- post-reaction complex of the ligand exchange Ga(C2H5)F2 + Zn(C2H5)2 → Ga(C2H5)2F + Zn(C2H5)F in the gas phase, singlet spin state: ωB97X-D3(BJ) Zn-F distance (bond that the reaction forms) 1.96 Å, Zn-F Mayer bond order (bond that the reaction forms) 0.39
- (-111) surface of monoclinic HfO2, hydroxylated with 2.3 terminal and 2.3 bridging OH per nm², reaction OH* + tBuOH → OtBu* + H2O (surface group's replacement), A_cell = 1.31 nm²: r2SCAN+rVV10 highest occupied level of the slab (before the step, relative to vacuum) -7.02 eV, lowest unoccupied level of the slab (before the step, relative to vacuum) -2.18 eV, change in the cell's outward dipole (at the transition state, from the surface before the step) 0.40 e Å
- amorphous InGaZnO4 (cooled at 3 K/ps), Zn atom (with a share of the trapped electrons; neighbours O at 1.96, 2.21 and 2.31 Å; nearest metal Zn at 2.53 Å; 1.57 Å from the defect) at an O vacancy with one H 3.4 Å away (charge -1; as H on metal; the missing O was bonded to 2 Ga and 2 Zn; the metals nearest to the vacant site are Zn at 1.3 Å, Zn at 1.6 Å, Ga at 2.3 Å, In at 2.8 Å and Ga at 3.2 Å): HSE06 ΔSCF on r2SCAN geometries (remark: not checked against measurements; a learned potential made the glass; it may ionize in a larger cell; metals trap two of the electrons, and in HSE06 such forms are almost never as stable as charge +1; without the cell's charged background, about 0.2 eV higher per unit of positive charge) core-level Zn 2p binding-energy shift (relative to its element's mean in the defect-free film) -0.29 eV
- B2H6 on the unpassivated (10-10) face of wurtzite ZnO, associative (non-dissociative) adsorption at 0.75 nm⁻²: RPBE-D3//r2SCAN+rVV10 (remark: not checked against measurements; at best metastable, as a reacted form is lower in r2SCAN+rVV10) adsorption energy (negative if bound) -0.71 eV
- H2SO5-mediated oxidation of the SiGe model compound Ge(SiH3)3–H at the Ge–H bond in water, microsolvated by 3 additional waters, 1 M etchant with its components preassociated, oxidation in a single step: ωB97M-V/C-PCM//B3LYP-D4 (remark: this method missed its lab check) Gibbs energy of the reactant complex relative to the separated reactants (25 °C) 35.7 kJ/mol, Gibbs energy of the product complex relative to the separated reactants (25 °C) -354.7 kJ/mol
- reaction of [Fe(C2H8N2)(H2O)4]²⁺ with C2H8N2 in water to give [Fe(C2H8N2)2(H2O)2]²⁺ and 2 H2O, ligand, in any protonation state: ethylenediamine: ωB97M-V/SMD//B3LYP-D4 with 12 explicit outer waters (remark: this method missed its lab check; the method's mean absolute error on like measurements is 2.5 log units; a structure keeps a stray imaginary mode) log10 of the binding constant at 25 °C 7.6, standard Gibbs energy of reaction at 25 °C -43.1 kJ/mol
- clean AlN(10-10) surface, ordered monolayer of the sulfonic acid C18H38O3S (R-SO3H → RSO3* + H*, R = octadecyl, H* on a surface anion): BEEF-vdW on rev-vdW-DF2 geometries (remark: not checked against measurements; a small difference, which magnifies errors) reaction energy per added molecule (on going from 2.59 to 3.24 per nm², negative if favourable) -6.5 eV, reaction energy per added molecule (on going from 3.24 to 4.32 per nm², negative if favourable) -2.8 eV
- hydroxylated (101) face of α-cristobalite SiO2 with 4.9 OH nm⁻² present as single silanols, band of the O-H stretch of OH bonded to Hf (the 3rd highest in wavenumber of 3 such; one mode per cell) at the reacting site before the step Hf-O-H* + SiH(NMe2)3 → Hf-O-SiH(NMe2)2* + HNMe2 (earlier: HfCl4 binds at O-H and loses Cl as HCl, then H2O replaces the grafted group's Cl with OH, releasing HCl (three times)), 1.6 nm² per periodic cell: PBEsol mean length of the stretching bonds 0.973 Å
- bare GaN(10-10), band of the rock of CH3 bonded to N (the highest in wavenumber of 3 such; one mode per cell) at the reacting site after the step SiMe3(NMe2) → SiMe3* + NMe2*, 1.0 nm² per periodic cell: PBEsol (remark: not checked against measurements; the product may have lower forms; rough, from few k-points) infrared intensity (per cell, summed over both in-plane directions) 32 km/mol
- InGaZnO4 in the R3m structure with 25% B occupancy of the Zn positions (dopant density 3.1×10²¹ cm⁻³), layered Ga/Zn ordering, periodically repeated neutral impurities of Cs symmetry, r2SCAN lattice of the pure host crystal, spin-orbit coupling not included: HSE06 on r2SCAN geometries (remark: this method missed its lab check; the host is distorted throughout the cell; another form is close in energy, and other methods may prefer it) calculated change in the band gap (undoped host with as many electrons in jellium) -0.244 eV, rise of the absorption edge (undoped host with as many electrons in jellium) 1.878 eV, optical effective mass (undoped host with as many electrons in jellium) 0.610 m_e, unscreened plasma energy (undoped host with as many electrons in jellium) 2.63 eV
- amorphous In-Ga oxide (In:Ga = 2:1), O atom (bonded to 2 In and 1 Ga; 2.50 Å from the defect) at an O vacancy (charge +2; the missing O was bonded to 4 In; nearest metals In at 2.2 Å, In at 2.3 Å, In at 2.3 Å, In at 2.5 Å and In at 3.6 Å): HSE06 on r2SCAN geometries (remark: such values missed their lab check; a learned potential made the glass) quadrupole coupling C_Q of ¹⁷O 4.93 MHz
- monoclinic zirconia, Ba(Zr), charge -1, spin 1/2, about C1 symmetry, nucleus: Zr with 7 O at 2.02 to 2.35 Å, 2.14 Å from the atom with the most spin: DD-PBE0 on HSE06 geometries (remark: this charge is never the stable one; the isotropic part lacks core polarization) axial ⁹¹Zr hyperfine coupling b (A∥ = a + 2b) -2.24 MHz